Computed values

r2SCAN meta-GGA run on GaAuSiO₅ (P2₁/c) finished: theoretical density = 6.64 g/cm^3, energy relative to competing phases = 58 meV/atom, atomization energy per atom = 4.91 eV per atom
r2SCAN meta-GGA run on FeYO₃ (R3m) finished: theoretical density = 5.09 g/cm^3, energy relative to competing phases = 72 meV/atom, atomization energy per atom = 6.20 eV per atom [experiment: FeYO3 (perovskite, Pnma): density 5.667 g/cm³ (from unit-cell volume)]
r2SCAN meta-GGA run on Pd₁₁Ni₂Sr₅ (P6̄m2) finished: theoretical density = 8.30 g/cm^3, atomization energy per atom = 4.03 eV per atom, electronic density of states at the Fermi level N(EF) = 0.533 per eV per atom
r2SCAN meta-GGA run on β-NaN₃ finished: theoretical density = 1.88 g/cm^3, energy relative to competing phases = -18 meV/atom, atomization energy per atom = 3.99 eV per atom [experiment: density 1.846 g/cm³ (F5_1, trigonal)]